Simulation summary

1. acetic acid adsorbed on aminated monoclinic HfO2(001), with 3.8 bridging NH2 and 3.8 bridging OH per nm², associative (non-dissociative) adsorption at 0.95 nm⁻²: rev-vdW-DF2//r2SCAN+rVV10 (remark: not checked against measurements; the surface is metastable, as it has a lower form; at best metastable, as a reacted form is lower in r2SCAN+rVV10; a bond of the surface opens) adsorption energy (negative if bound) -0.96 eV
2. amorphous In-Ga-Zn oxide (In:Ga:Zn = 1:1:2), nearest metal to an H on metal at an O vacancy holding one H (charge -1; with two electrons trapped on metals): LAK on r2SCAN geometries (remark: such values missed their lab check; a learned potential made the glass; most sites may ionize in a larger cell; some sites include a lasting rearrangement of the glass; most sites are probably less stable than at charge +1) size of the quadrupole coupling C_Q of ⁷¹Ga (mean over 5 sites where that is Ga) 12.9 MHz, size of the quadrupole coupling C_Q of ⁷¹Ga (lowest of 5 sites where that is Ga) 3.8 MHz, size of the quadrupole coupling C_Q of ⁷¹Ga (highest of 5 sites where that is Ga) 23.0 MHz, scatter (1σ) of the size of the quadrupole coupling C_Q of ⁷¹Ga (over 5 sites where that is Ga) 6.8 MHz
3. bare (0001) face of ruthenium, reaction HfCp(NMe2)3 → C11H22HfN3* + H* (by C-H scission; HfCp(NMe2)3 = (cyclopentadienyl)tris(dimethylamido)hafnium) at a full inhibitor layer of (dimethylamino)trimethylsilane (bound by SiMe3(NMe2) → SiC5H14N* + ½ H2; 1.9 per nm²), less one molecule per cell,, 1.57 nm² surface unit cell: r2SCAN+rVV10 (remark: not checked against measurements) transition-state energy (relative to the separated reactants) -1.85 eV, activation barrier (from the adsorbed state) 0.44 eV, shift of the transition-state energy by the inhibitor (inhibited less uninhibited surface, each at its best site) 1.20 eV, reaction energy (from the separated reactants to the adsorbed products) -2.82 eV
4. Si<sub>28</sub>B<sub>6</sub>P<sub>4</sub>O<sub>75</sub> model of BPSG with three B and two P for every 14 Si, reaction B-O + NH3 → B-NH2 + H-O of one molecule with one B-O bond, at one 1.38 Å bond picked for a low transition state, with the attacked B bonded to 3 O, and the leaving O to 1 B and 1 P at an angle of 140° to the bond, at the transition state: r2SCAN+rVV10 (remark: the glass is a bond-switching model; other bonds change too) Bader charge of the attacked B 2.40 e, Bader charge of the leaving O -1.51 e, Bader charge of the molecule's N -1.47 e, Bader charge of the transferred H 0.55 e
5. a-InGaZnO (In:Ga:Zn = 2:1:1), O atom (bonded to 2 In and 1 Zn; 3.99 Å from the defect) at interstitial H (charge -1; as H on metal; nearest metals Zn at 1.7 Å, In at 2.0 Å, Ga at 2.7 Å, In at 3.2 Å and In at 3.3 Å): LAK on r2SCAN geometries (remark: such values missed their lab check; a learned potential made the glass; usually not the lowest form at this charge; the sign means little, as η is near 1) quadrupole coupling C_Q of ¹⁷O 4.60 MHz
6. amorphous oxide of In and Zn in the atomic ratio 1:5, O atom (neighbours Zn at 1.94 Å (which has 4 O), Zn at 1.95 Å (4 O), Zn at 2.01 Å (4 O), Zn at 2.03 Å (4 O); 2.41 Å from the defect) at interstitial H (charge 0; as H on metal; nearest metals Zn at 1.7 Å, Zn at 1.7 Å, Zn at 2.5 Å, Zn at 2.9 Å and Zn at 3.0 Å): LAK on r2SCAN geometries (remark: a learned potential made the glass; the structure isn't a minimum in HSE06; this form is never the stable one in HSE06) net s spin on the atom (in its PAW sphere) 0.004 electrons, net p spin on the atom (in its PAW sphere) 0.098 electrons
7. gas-phase dissociative electron attachment e⁻ + MoMeCl → MoCl + CH3⁻: ωB97M-V//ωB97X-D3(BJ) (remark: not checked against measurements) thermochemical threshold energy at 0 K 2.27 eV
8. cubic Al<sub>2</sub>Y (Fd-3m, no. 227), Al<sub>i</sub> defect: DFT (r2SCAN) (remark: this method missed its lab check on diffusion in compounds) migration barrier 0.27 eV, activation energy of diffusion, formation plus migration (stoichiometric crystal at 300 °C) 4.13 eV
9. biaxially strained (+1.5%) clean Ge(001)-(2×1), reaction Ge2H6(g) → GeH3* + GeH3* (dissociative adsorption; the two halves go to the two atoms of one dimer) at whichever two nearby dimer atoms give the lowest path (bare Ge and bare Ge), surface cell area 2.64 nm²: transition-state theory on HSE06-D3(BJ)//r2SCAN+rVV10 (remark: r2SCAN+rVV10 missed its lab check on barriers; a lower path may exist) log10 of the rate of crossing the barrier in s⁻¹ (from the gas at 1 Torr, per free site, 300 °C) 2.4, log10 of the rate of crossing the barrier in s⁻¹ (from the gas at 1 Torr, per free site, 400 °C) 2.3, log10 of the rate of crossing the barrier in s⁻¹ (from the gas at 1 Torr, per free site, 500 °C) 2.3, log10 of the rate constant of crossing the barrier in s⁻¹ (from the adsorbed state, 300 °C) 6.9, log10 of the rate constant of crossing the barrier in s⁻¹ (from the adsorbed state, 400 °C) 7.7, log10 of the rate constant of crossing the barrier in s⁻¹ (from the adsorbed state, 500 °C) 8.4
10. hexagonal Zr<sub>5</sub>Sn<sub>3</sub>C (P6<sub>3</sub>/mcm, no. 193), after r2SCAN structural relaxation: r2SCAN + Boltzmann transport with a constant mean free path (remark: not checked against measurements) transverse orbital magnetoresistance Δρ/ρ (averaged over three axes, with field times mean free path at 100 T nm) 2.6 %, transverse orbital magnetoresistance Δρ/ρ (averaged over three axes, with field times mean free path at 1000 T nm) 57 %, longitudinal orbital magnetoresistance Δρ/ρ (averaged over three axes, with field times mean free path at 100 T nm) 1.3 %, longitudinal orbital magnetoresistance Δρ/ρ (averaged over three axes, with field times mean free path at 1000 T nm) 18 %
11. a-InGaZnO (In:Ga:Zn = 2:3:1), In atom (bonded to 6 O; 3.75 Å from the defect) at interstitial H (charge +1; as a hydroxyl; nearest metals Ga at 2.4 Å, Zn at 2.8 Å, In at 2.8 Å, In at 3.4 Å and In at 3.5 Å): DFT (r2SCAN) (remark: not checked against measurements; a learned potential made the glass; without the cell's charged background, about 0.2 eV higher per unit of positive charge; with the core hole its sign may differ) initial-state In 1s binding-energy shift (relative to its element's mean in the defect-free film) 0.41 eV, initial-state In 1s binding-energy shift (relative to the same atom without the defect) 0.06 eV
12. substitutional Hf_Zr defect at the (010) 180° domain wall of Pca2_1 Hf<sub>0.5</sub>Zr<sub>0.5</sub>O<sub>2</sub>, tetragonal pattern preserved, polar layers aligned, layered cation ordering alternating along c, charge state 0, defect at (0.5, 0, 0.5) in the nonpolar parent cell, one defect per 53 Å² of wall area: LDA on r2SCAN+rVV10 geometries (remark: not checked against measurements) binding energy to the wall (positive if they attract) 0.000 eV, size of its energy difference between the two domains 0.001 eV
13. β-Si3N4(0001) with 6.0 OH and 6.0 NH per nm², reaction N-H* + Hf(NMe2)4 → N-Hf(NMe2)3* + HNMe2 (Hf(NMe2)4 = tetrakis(dimethylamido)hafnium) at a full inhibitor layer of bis(dimethylamino)dimethylsilane (bound by SiMe2(NMe2)2 + H* → SiC4H12N* + C2H7N; 2.0 per nm²), 1.50 nm² cell, gas at 10 Pa: transition-state theory on HSE06-D3(BJ)//r2SCAN+rVV10 (remark: not checked against measurements; a surface atom is drawn up, over an unknown barrier; from a constrained structure, not a true saddle; other bonds change too; the final products' energy is unknown; the slab has a lower form; with estimated vibrations) log10 of the net rate per site in s⁻¹, ignoring competing reactions (150 °C) -60.0, log10 of the net rate per site in s⁻¹, ignoring competing reactions (250 °C) -49.1, log10 of the net rate per site in s⁻¹, ignoring competing reactions (350 °C) -41.6
14. CNC(CH3)NC* dissociation to CNC(CH2)NC* + H* at the (111) surface of rhodium: r2SCAN+rVV10//rev-vdW-DF2 (remark: not checked against measurements; the slab's lower magnetic state isn't used) reaction energy (each species adsorbed separately) 0.77 eV
15. orthorhombic silicon carbodiimide nitride (Aea2, no. 41), B<sub>Si</sub> defect, chemical potentials referenced to the elemental phases: hybrid DFT (HSE06) (remark: not checked against measurements) formation energy with Fermi level in mid gap 1.37 eV, most stable charge with Fermi level in mid gap -1 e, formation energy with Fermi level at valence band top (charge 0) 3.00 eV, formation energy with Fermi level at valence band top (charge -1) 4.28 eV
16. layered hexagonal (held flat) Ga0.75Sc0.25N with In on 8.33% of the cation sites, stress-free, one quasi-random Ga32Sc12In4N48 cell: DFT (LDA) (remark: not checked against measurements) lattice constant a 3.421 Å, lattice constant c 4.557 Å